First-principles data

Q: What does r2SCAN with HSE06 band edges give for Mg on Al's site in chalcopyrite AgAlSe2 [I-42d]?
A: The trap level E_t − E_v (0/1-) is 0.18 eV and the trap depth E_c − E_t (0/1-) is 2.13 eV.

Task: estimate the r2SCAN+U result for the (100) surface of Fe1 O5 Ti2 [Cmcm] (Fe1 O5 Ti2 termination above Fe1 O5 Ti2, from the bulk band edges).
Answer: conduction band minimum below the vacuum level 3.84 eV

Task: estimate the r2SCAN+rVV10 result for the (100) surface of As2 S2 Se1 [P2_1/c] (S termination above As).
Answer: energy per unit area to cleave the crystal 21.9 meV/Å^2 and direction-averaged surface stress (tensile positive) 0.2 N/m

Q: What does r2SCAN+U give for a random alloy of BaMo0.5Nb0.5O3 [Pm-3m]?
A: The heat of mixing is -87.4 meV atom⁻¹, the enthalpic interaction parameter is -1.748 eV per shared site, the ρ is 6.67 g/cm3 and the relative excess volume V^E/V_Vegard is 1.9 %.

Q: What does HSE06 give for an Al-site vacancy (V_Al) in Al1 B1 Ba1 F2 O3 [P-62c]?
A: The trap level E_t − E_v (1-/2-) is 2.46 eV, the trap depth E_c − E_t (1-/2-) is 5.84 eV, the trap level E_t − E_v (2-/3-) is 3.10 eV and the trap depth E_c − E_t (2-/3-) is 5.21 eV.

Task: estimate the r2SCAN+rVV10 with HSE06 band edges result for Mg on In's site in Ag2InAlSe4 [I-4] (in the growth that favours it most).
Answer: defect formation energy of the 0 charge state for E_F at the valence band edge 1.05 eV and defect formation energy of the -1 charge state for E_F at the valence band edge 1.14 eV

Q: What does r2SCAN give for the (010) surface of Ni4 Sb1 Sn3 [Pmm2] (2 Ni termination above SnSb)?
A: The work function φ is 4.24 eV.

Task: estimate the r2SCAN result for a La–Mg defect pair (La_Hf–Mg_Hf) in Hf1 O4 Zr1 [Pc] (an ordered alloy) (remark: the host may rearrange around La_Hf–Mg_Hf(+2); the host may rearrange around La_Hf–Mg_Hf(+1)).
Answer: trap level E_t − E_v (2+/1+) -0.24 eV